Simulation summary

Ca2Au6Sb (P-3m1)
functional: r2SCAN+rVV10
remark: doubtful: it includes the strain energy of another functional's geometry
formation energy: -0.53 eV/atom

SrNiAl₂ (#160)
functional: PET-OMat-S (machine-learned potential)
formation energy: -0.36 eV/atom

TaW₂Mo (#71)
functional: LDA
remark: doubtful: it includes the strain energy of another functional's geometry
formation energy: -0.10 eV/atom

HfSeTe (#8)
functional: r²SCAN
remark: doubtful: it includes the strain energy of another functional's geometry
formation energy: -1.26 eV/atom

Sc₄CS₃ (#139)
functional: PBEsol
formation energy: -1.69 eV/atom

Cu₂HfSe₃ (#12)
functional: HSE06
formation energy: -0.91 eV/atom

Sc3Pd2Al3Si (P-62m)
functional: PBEsol
formation energy: -0.76 eV/atom

stannite Cu2HgGeTe4 (I-42m)
functional: r²SCAN
formation energy: -0.15 eV/atom